BEEF-vdW predicts that a cadmium-on-copper substitution (Cd(Cu)) (site 1 of 2) in enargite-type Cu3PSe4 (1 in 12) (remark: doubtful: it includes the strain energy of another functional's geometry) has a substitution energy of 0.02 eV.

r²SCAN+SOC predicts that Ba2MgAs2 [Cmc21, No. 36] has a hole mass (harmonic mean over directions) of 0.429 m_e.

hybrid DFT (HSE06) gives CsRbPdH2 [Cmcm] a volume of 26.1 Å³/atom.

DFT (r2SCAN) predicts that the neutral hafnium vacancy (V(Hf)) (next to 4 Hf and 12 Zn) in ScHf3Zn8 [P3m1, No. 156] (36-atom cell) has a density of states within about 0.4 eV of the Fermi level of 0.748 states/eV per atom.

PBEsol+U gives a cadmium-on-copper substitution (Cd(Cu)) in CuF3 [P6322, No. 182] (1 in 6) (remark: doubtful: a missing or small moment may come from starting with too little spin, or none) a net spin moment of the cell of 0.000 μB and a largest spin moment on one atom of 0.000 μB.

DFT (r2SCAN) predicts that a thin (11-20)-oriented layer of ScTlGeCl6 (about 10 Å thick (on the ordered crystal's own axes)) has an electron affinity of 3.59 eV.

DFT (PBEsol) gives a (110) slab of WO2 [Fm-3m, No. 225] (13.8 Å film) a work function of 4.01 eV. In experiments on WO2 (P21/c), the work function is 4.95 eV.

DFT (r2SCAN) predicts that a calcium-on-strontium substitution (Ca(Sr)) in SrMgPtGa2 [C2, No. 5] (1 in 5) has a lattice constant a of 6.164 Å, a lattice constant b of 11.11 Å, a lattice constant c of 4.341 Å, a mean distance from the doped site to its 16 nearest neighbours of 3.413 Å and a change in volume per atom of -1.073 %.

hybrid DFT (HSE06) predicts that rock-salt YTe [Fm-3m, No. 225] has a Poisson's ratio (Hill average) of 0.364, a longitudinal speed of sound in a polycrystal of 3.888 km/s, a transverse speed of sound in a polycrystal of 1.797 km/s and an elastic Debye temperature of 196.4 K.

r²SCAN+D3(BJ)-ATM gives a (11-20) slab of InAl3BAs5 [R3m, No. 160] (3.9 Å film) a calculated smallest direct gap of 1.932 eV.

DFT (PBEsol) predicts that a thin (11-20)-oriented layer of AlB2 (about 8 Å thick) has a work function of 4.93 eV.

DFT (r2SCAN) predicts that a neutral native phosphorus interstitial (P(i)) in Ga3BP4 [Amm2, No. 38] (32-atom cell) has a largest shift of a host atom of 1.067 Å.

hybrid DFT (HSE06) predicts that Ge substituting for Si in SiO2 [Pnnm] (1 in 16) has a calculated widest gap near the Fermi level of 7.201 eV and a calculated gap between filled and empty levels of 7.201 eV. In the lab, undoped SiO2 (quartz, P3121) shows a band gap of 9.0 eV (approximate).

r²SCAN+rVV10 predicts that a (100) slab of ordered Zr0.25Ti0.75N [I4/mmm, No. 139] (10.8 Å film) has a surface energy of 1.71 J/m2.

DFT (r2SCAN) predicts that a cobalt-on-rhodium substitution (Co(Rh)) (next to 3 Ir and 9 Rh) in IrRh4 [R-3m, No. 166] (1 in 28) has a density of states within about 0.4 eV of the Fermi level of 1.213 states/eV per atom, a spin polarisation near the Fermi level of 1.17 %, a net spin moment of the cell of 2.866 μB and a largest spin moment on one atom of 2.139 μB.

PBEsol+D3(BJ) predicts that Ga4Al3N7 [Cm, No. 8] has a calculated widest gap near the Fermi level of 2.612 eV and a calculated gap between filled and empty levels of 2.612 eV.